Computed values

HfO2(-111) (monoclinic, clean surface), surface Hf atom (bonded to 5 O, and to Cl of the adsorbate; 0.8 Å below the adsorbate-free surface's top heavy atom) beside the adsorbed product of the step TiCl3* → TiCl2* + Cl* (earlier: TiCl4 dissociates at its bond to Cl), 0.76 nm⁻² coverage; PBEsol ΔSCF on r2SCAN+rVV10 geometries (remark: its lab check passed, but had no case like this; the product may have lower forms; less sure for a transition metal in a compound); Hf 4f7/2 binding energy shift relative to the substrate peak 0.03 eV